Computed values

With DFT-PBE, we obtain for MgSiN2 (#166) (remark: doubtful: it includes the strain energy of another functional's geometry) a total energy with respect to the Pna21 structure of 273.1 meV per atom.

With DFT (LDA), we obtain for ZnGeN2 (#14) (remark: doubtful: it includes the strain energy of another functional's geometry) a total energy with respect to the Pna21 structure of 84.20 meV per atom.

Calculations on fluorite SiO2 with SevenNet-0 (machine-learned potential) yield a total energy with respect to the Pna21 structure of 1224 meV per atom.